Simulation summary

* VNbC2 in P-6m2, No. 187: DFT-PBE heat of formation -0.4 eV per atom
* ZrTiNb4Si12 in P2, No. 3: DFT-PBEsol heat of formation -0.7 eV per atom
* Sr2HfSnO6 in P4/mmm, No. 123: MACE-MPA-0 (machine-learned potential) heat of formation -2.9 eV per atom
* Ba2SrTi3O9 in Pm, No. 6: MACE-MPA-0+D3(BJ) (machine-learned potential) heat of formation -3.3 eV per atom
* Li2MgIn in Fm-3m: DFT-PBEsol heat of formation -0.3 eV per atom
* Ge4SSe2Te in Pm, No. 6: rev-vdW-DF2 heat of formation -0.2 eV per atom
* Ti4MoN3 in P6_3/mmc, No. 194: DFT-PBEsol heat of formation -1.5 eV per atom
* Ti2Sn3O10 in P42/mnm: DFT-PBEsol (remark: doubtful: it includes the strain energy of another functional's geometry) heat of formation -2.3 eV per atom
* Sr2Bi2Se5 in P-3m1, No. 164: r²SCAN+rVV10 (remark: doubtful: it includes the strain energy of another functional's geometry) heat of formation -1.3 eV per atom
* NaH in Fm-3m, No. 225: DFT (LDA) heat of formation -0.4 eV per atom; vs experiment: formation enthalpy = -56.275 kJ/mol, or -0.29163 eV/atom (298.15 K)
* Pb3C2Ge in P3m1, No. 156: DFT-r2SCAN heat of formation 1.1 eV per atom
* NaSH in P4/nmm, No. 129: PBE+D3(BJ) heat of formation -0.8 eV per atom; vs experiment: NaSH (R-3m): formation enthalpy = -238.9 kJ/mol (298.15 K)